compound  space group  case  method  result
Ti3Ga  #139  -  r²SCAN  largest site-resolved magnetic moment 0.57 μ_B; magnetization 0.00 T; unsigned degree of spin polarisation at EF 0.00 %
Re7MnB16  P-6m2  (10-10) surface, another cut, no spin  r²SCAN  specific surface energy 3.4 J m-2
ZrZn2Al  #123  -  r²SCAN  volumetric mass density 6.26 g/cc; E_hull (compound itself excluded from the hull) -1 meV atom⁻¹; cohesive energy of the solid 3.49 eV/atom; DOS(EF) 0.30 per eV per atom
W2SiS6  #3  (0 0 1) surface plane  r²SCAN+rVV10  specific surface energy 0.1 J m-2